| crystal | case | functional | remark | result |
|---|---|---|---|---|
| bare TiN(100) | bis(ethylcyclopentadienyl)ruthenium adsorbed on a full inhibitor layer of butanoic acid (bound by nPrCOOH → C4H7O2* + ½ H2; 5.6 per nm²), 1.78 nm² cell | transition-state theory on optB88-vdW//r²SCAN+rVV10 | not checked against measurements; with estimated vibrations | common logarithm of k_des in s⁻¹ for the molecularly adsorbed species leaving intact at 150 °C 10.1; common logarithm of k_des in s⁻¹ for the molecularly adsorbed species leaving intact at 250 °C 11.6; common logarithm of k_des in s⁻¹ for the molecularly adsorbed species leaving intact at 350 °C 12.7 |
| amorphous SiO2 with a methylated surface, used as a model of SiOCH, having 2.8 Si-CH3 and 1.4 OH per square nanometer | dimethylamine adsorbed on a full inhibitor layer of (dimethylamino)trimethylsilane (bound by SiMe3(NMe2) + H* → SiC3H9* + C2H7N; 0.7 per nm²), surface cell area 1.45 nm² | transition-state theory on r²SCAN+rVV10 | this method missed its lab check on layers' densities and losses; one patch of a glass that a learned potential made; the slab may have a lower form | common logarithm of k_des in s⁻¹ for the molecularly adsorbed species leaving intact at 150 °C 12.7 |